Calculated properties

r2SCAN+U+rVV10 run on monoclinic AgMoCl₄ (#15) finished: hole effective mass mh* at 20° from [100] = 2.3 m_e, b-axis hole effective mass = 3.9 m_e, mh at 20° to the (001) plane normal = 14 m_e
r²SCAN run on NaCuZrSe2S (C2/m) finished: b-axis hole effective mass = 0.20 m_e, mh* along c = 0.74 m_e
r²SCAN run on Rb2HfO3 (Cmcm) finished: mh* along c = 1.4 m_e, b-axis hole effective mass = 1.8 m_e
r2SCAN+rVV10 run on rhombohedral Tl₃Sm₃HfS₈ (#166) finished: hole effective mass mh* in the (001) plane = 0.72 m_e, mh* along c = 0.22 m_e
r²SCAN run on orthorhombic AgInGeS₃ (#63) finished: b-axis hole effective mass = 0.44 m_e, mh* along c = 0.49 m_e, effective mass of holes in the a direction = 1.6 m_e
r2SCAN+U run on Na2CaWF8 (Pmmm) finished: effective mass of holes in the a direction = 3.1 m_e, b-axis hole effective mass = 11 m_e, mh* along c = 35 m_e
r²SCAN run on tetragonal LiBa₄CuO₄(CO₃)₂ (#121) finished: hole effective mass mh* in the (001) plane = 1.4 m_e
r²SCAN run on trigonal SrCa(OH)₂Cl₂ (#156) finished: hole effective mass mh* in the (001) plane = 6.9 m_e, mh* along c = 5.3 m_e
r2SCAN+rVV10 run on rhombohedral Ca₂SI₂ (#166) finished: hole effective mass mh* in the (001) plane = 0.81 m_e, mh* along c = 2.4 m_e
r2SCAN+rVV10 run on monoclinic BaSrSiSe₄ (#11) finished: b-axis hole effective mass = 0.30 m_e, hole effective mass along a direction 20° from [101] = 2.9 m_e, hole effective mass along a direction 5° from [101̄] = 6.7 m_e
r²SCAN run on tetragonal copper(I) perrhenate (CuReO₄) (#110) finished: hole effective mass mh* in the (001) plane = 11 m_e, mh* along c = 26 m_e
r2SCAN+U run on triclinic RaCrP₂O₇ (#2) finished: b-axis hole effective mass = 15 m_e
r2SCAN+U+rVV10 run on monoclinic Pb₂MnSnCl₈ (#10) finished: b-axis hole effective mass = 1.0 m_e, hole effective mass along a direction 21° from [101] = 1.7 m_e, hole effective mass along a direction 23° from [101̄] = 4.5 m_e
r²SCAN run on Na2SeS (P-6m2) finished: hole effective mass mh* in the (001) plane = 2.9 m_e, mh* along c = 1.3 m_e
r2SCAN+U+rVV10 run on monoclinic MnSO₃·3H₂O (#14) finished: hole mass 2° off the c-axis = 7.0 m_e
r²SCAN run on rhombohedral CuIn₂S₃Cl (#166) finished: hole effective mass mh* in the (001) plane = 1.1 m_e, mh* along c = 7.3 m_e